formula, space group, system, functional, γ_surf [J/m2]
Pd6Ca2Sb, No. 12, "(100)-oriented surface, film 19.0 angstroms in thickness", r²SCAN+rVV10, 1.40
Zn3CoTi4, No. 123, "(110)-oriented surface, film 6.4 angstroms in thickness", PET-OMat-S (machine-learned potential), 1.69